Simulation summary

SnSiGe2 (Pmn21), (100) surface, 10.3 Å film, hydrogen-capped by PBE+D3(BJ) (remark: doubtful: it includes the strain energy of another functional's geometry) → surface energy γ relative to the bulk crystal and gas-phase H2 0.450 J/m^2
rhombohedral BN, freestanding sheet, thickness 1 layer by DFT (LDA) → cleaving energy 0.16 J/m^2
monoclinic HfTa2Nb3N6 (Pm), lead-on-niobium substitution (site 1 of 3), sublattice concentration 1/6 by DFT-PBEsol → near-Fermi-level density of states (DOS, window half-width ≈ 0.4 eV) 0.284 states/eV per atom
tiemannite (HgSe), (110) surface plane, thickness t = 17.4 Å by DFT-HSE06 → ionisation energy 5.75 eV [expt.: HgSe (F-43m): ionisation energy = 5.8 eV (photoelectric threshold)]
(111) antifluorite Li2Te surface, thickness t = 11.3 Å by HSE06@PBE → CBM depth below vacuum 1.53 eV
cubic Y3ThN4 (Pm-3m) by DFT (LDA) → V/N 14.8 Å3/atom
TiCo (Pm-3m), (110) surface, 4.1 Å film by DFT-PBEsol (remark: doubtful) → surface energy 1.96 J/m^2
BiSbSe2Te (R3m) by PET-OMAD-S+D3(BJ) (machine-learned potential) → lowest optical phonon frequency at Γ (imaginary shown as negative) 53.27 1/cm